Simulation summary

In2Al3P4As (space group Imm2, #44) by PET-OMAD-S (machine-learned potential) => formation enthalpy -0.40 eV per atom
Ba-Pd-Zn compound Ba3Pd2Zn4 (space group C2/m, #12), (110) facet, 8.3 Å thin film by HSE06 => density of states N(E) averaged over approximately EF ± 0.2 eV 0.518 states/eV per atom
vanadium tin selenide (VSnSe4), sulfur on the selenium site (next to 2 Sn and 1 V) in a sheet, S doping level: 12.5% by rVV10 => density of states N(E) averaged over approximately EF ± 0.4 eV 0.477 states/eV per atom, DOS spin polarization near EF 41.45 %, total magnetic moment per cell 2.22 μB, largest atomic spin magnetic moment 1.147 μB
Nb-Co compound Nb2Co, (101) surface slab, ca. 10 Å thick, outermost cobalt exchanged for manganese by PBEsol => nearest-neighbor distance averaged over all atoms 2.462 angstrom, thickness between the outermost atoms 8.132 angstrom, substituent–host nearest-neighbor distance in the film 2.302 angstrom
W-Co-Ni compound WCo2Ni (space group I-4m2, #119), neutral antisite cobalt on the tungsten sublattice, 36-atom host supercell by PBEsol => density of states N(E) averaged over approximately EF ± 0.4 eV 1.053 states/eV per atom, DOS spin polarization near EF -35.02 %, total magnetic moment per cell 15.78 μB, largest atomic spin magnetic moment 1.863 μB
2H beta-GaSe, boron on the selenium site, substitution level 1/16 by HSE06+D3(BJ) (remark: doubtful) => total magnetic moment per cell 1 μB
KHgTlTe (space group F-43m), Bi substituting for Te, 1 in 8 by r2SCAN => lattice parameter a 8.164 angstrom, mean dopant–neighbour distance over the 8 closest atoms 3.588 angstrom, per-atom volume change ΔV/V0 -0.378 %
CdZnGe2As4 (space group I-4, #82) by r2SCAN => lattice parameter a 5.821 angstrom, unit cell dimension c 11.29 angstrom, crystallographic density Dx 5.404 g/cc, nearest-neighbor distance averaged over all atoms 2.469 angstrom, mean bond length at the Ge site for 4-fold coordination 2.448 angstrom
Pt-Au-Mg-Ag compound Pt2Au2Mg3Ag (space group R-3m, #166) by BEEF-vdW => calculated energy gap 0.00 eV
Fr5BrClI3 (space group Cm, #8) by SOGGA (remark: doubtful) => hole conductivity effective mass (directional harmonic mean) 1.563 m_e
Sc4Ir3RhPt4Zn4 (space group P-43m, #215) by PBEsol+DMFT => maximum long-time d-shell magnetic moment in the paramagnetic phase 0.055 μB, max. instantaneous d moment 1.116 μB, quasiparticle mass enhancement 1.011
Hf4In2BN (space group P-3m1), (10-10) surface, 5.8 Å film by HSE06 => calculated energy gap 0.00 eV
perovskite CaTiO3 (space group Pnma, #62), zinc on the calcium site, substitution level 1/8 by PBEsol => ΔE_sub 4.36 eV
NbPd14Al (space group P4/mmm), neutral Nb-on-Pd antisite (site 1 of 5), 32-atom cell, from the pure elements by PBEsol => E_form -2.31 eV
Sc2Ti2Ge2N (space group I4/mmm), (100) surface, 10.0 Å film by LDA => WF 3.77 eV
Be-Ru compound Be2Ru (space group P63/mmc, #194), (10-10) facet, 3.7 Å thin film by HSE03 (remark: doubtful: it includes the strain energy of another functional's geometry) => surface energy σ 3.06 J/m2